Calculated properties

Within SevenNet-0 (machine-learned potential), the tantalum cobalt phosphide Ta2CoP in Amm2, No. 38 (remark: doubtful: it relaxed to a cell whose proportions differ from the given one's by over 8%) is found to have a lowest optical phonon frequency at Γ (imaginary shown as negative) of 80.35 cm^-1. Within rVV10, the zirconium tin selenide ZrSn2Se6 in R-3, No. 148 is found to have a lowest optical phonon frequency at Γ (imaginary shown as negative) of -26.33 cm^-1. Within SCAN+rVV10, SiS2 in Pna21 is found to have a theoretical min. direct gap of 3.649 eV. In experiments on unstrained OsSbS (P21/c), the band gap is 1.2 eV (thermal gap, from data above 700 K, resistivity vs temperature). Within PBEsol, OsSbS in P21/c, No. 14 (in the unit cell of FeSbS) is found to have a theoretical min. direct gap of 1.603 eV. CuAuBi3 in P21/m was studied in HSE06, where its atomic volume equals 25.6 Å3/atom. BiGa3S2Te4 in R3m, No. 160 was studied in r2SCAN+D3(BJ), where its ΔH_f equals -0.28 eV/atom. the magnesium indium gallium oxide Mg2In3GaO8 in R-3m, No. 166 was studied in PBEsol, where its bulk modulus equals 146 GPa. Within M08-HX, SrCu2SiS3Se in P1, No. 1 (+0.8% biaxial strain parallel to (001)) is found to have a theoretical band gap E_g of 4.95 eV.